Calculated properties

InAlSSe in P3m1, No. 156 by PBE+D3(BJ) => lattice constant a 3.783 Å, lattice constant c 16.17 Å, density 4.191 g/cm³, mean distance to the nearest neighbour 2.493 Å, mean distance from Al to its 4 nearest neighbours 2.478 Å